Simulation summary

SrNi2Ga2 in I4/mmm, (101) surface, 11.5 Å film by DFT-PBEsol -> surface energy 1.08 J/m²